VCr2AlO6 (R3), biaxial ε∥ = -2%, (0001) plane by PW91 (remark: not the ground state) → magnetic moment 0.8 μB/atom
NbW2ReSe8 (P3m1), under +1.5% shear between [11-20] and [1-100] by PBE+D3(BJ) → magnetic moment 0.0 μB/atom
RuAg (Cmmm), at 6 GPa by AM05 (remark: doubtful) → magnetic moment 0.0 μB/atom
AlVAs2I2 (Amm2), under uniaxial strain of +3% in the [100] direction by PBE+D3(BJ) → magnetic moment 0.0 μB/atom